Simulation summary

hexagonal SnPt, lutetium atom occupying a platinum lattice site (Lu_Pt), 1 out of 16 | HSE06 | N(E) within ~0.4 eV of EF 0.342 states/eV per atom
In2GaPSb2 (I-4m2), (100) surface, 8.7 Å film | HISS | conduction band minimum below the vacuum level 3.8 eV
Pb3MgS4 (C2/m, no. 12), gallium atom occupying a magnesium lattice site (Ga_Mg), 1 out of 6 | PBEsol | substitutional energy 2.4 eV
Fe3GaN4 (P-43m, no. 215) | rSCAN (remark: doubtful: it includes the strain energy of another functional's geometry) | alloy formation enthalpy from the F-43m parent compounds GaN and FeN 212.4 meV per atom
Sn3ZnMgPb3S8 (Cm, no. 8) | PBEsol | mean interatomic distance between magnesium and its 6 nearest neighbouring atoms 2.654 Å | mean interatomic distance between zinc and its 6 nearest neighbouring atoms 2.645 Å
MoUC2(100) surface (Pnma, no. 62), slab thickness = 11.2 Å | HSE06 | theoretical band-gap energy 0.0 eV
MgLi2GeTe4 (I-4, no. 82) | AM05 | theoretical width of the largest electronic gap close to EF 1.258 eV | theoretical gap between the highest occupied and lowest unoccupied levels 1.258 eV
Mo2W2V7(100) surface (C2/m, no. 12), slab thickness = 16.2 Å | r2SCAN | theoretical band-gap energy 0.0 eV
ordered Ga0.4Al0.6Sb (I-4m2, no. 119), neutral antimony self-interstitial (Sb_i), 30-atom host supercell | LDA | theoretical gap between the highest occupied and lowest unoccupied levels 0.000 eV
ZnRhCa (C2/m, no. 12), gallium atom occupying a zinc lattice site (Ga_Zn), 1 out of 12 | r²SCAN+D3(BJ) | N(E) within ~0.4 eV of EF 0.512 states/eV per atom
Ga2MnS3Te (P1, no. 1) | HISS | theoretical width of the largest electronic gap close to EF 2.999 eV | theoretical gap between the highest occupied and lowest unoccupied levels 2.999 eV | largest single-site spin moment (m_max) 4.507 Bohr magnetons
NiCo2W (I-4m2, no. 119) | r2SCAN | a-axis lattice constant 3.588 Å | c-axis lattice parameter 7.253 Å